Simulation summary

ScFe4Al8 [#139], aluminum 2p core state, reference: aluminium, in space group 225 by r2SCAN meta-GGA → binding energy from the Fermi level 72.10 eV, binding energy shift -0.60 eV, initial state part of the shift -0.85 eV, screening part of the shift 0.26 eV
Ni7PdSi8 [#2], palladium 3d core state, reference: palladium, in space group 225 by r2SCAN meta-GGA → binding energy from the Fermi level 337.93 eV, binding energy shift 2.85 eV, initial state part of the shift 2.10 eV, screening part of the shift 0.75 eV
L12 VRh3, vanadium 2p core state, reference: vanadium, in space group 229 by r2SCAN meta-GGA → binding energy from the Fermi level 513.50 eV, binding energy shift 1.40 eV, initial state part of the shift 1.52 eV, screening part of the shift -0.12 eV
YAu2 [I4/mmm], Y 3d5/2 core level by HSE06 hybrid DFT → binding energy from the Fermi level 155.38 eV
KSbO3-type Bi3Ru3O11, ruthenium 3d core state, reference: ruthenium, in space group 194 by r2SCAN meta-GGA → binding energy from the Fermi level 280.97 eV, binding energy shift 0.97 eV, initial state part of the shift 1.26 eV, screening part of the shift -0.28 eV
Pa2Ni3ZnGe4 [#115], zinc 2p core state, reference: zinc, in space group 194 by r2SCAN meta-GGA → binding energy from the Fermi level 1022.00 eV, binding energy shift 0.20 eV, initial state part of the shift 0.31 eV, screening part of the shift -0.11 eV
Sr5Bi3 [#193], strontium 3d core state, reference: strontium, in space group 225 by r2SCAN meta-GGA → binding energy from the Fermi level 134.12 eV, binding energy shift -0.08 eV, initial state part of the shift -0.27 eV, screening part of the shift 0.19 eV
anti-rutile Ti2N, nitrogen 1s core state, reference: TiN, in space group 225 by r2SCAN meta-GGA → binding energy from the Fermi level 397.08 eV, binding energy shift -0.09 eV, initial state part of the shift -0.20 eV, screening part of the shift 0.11 eV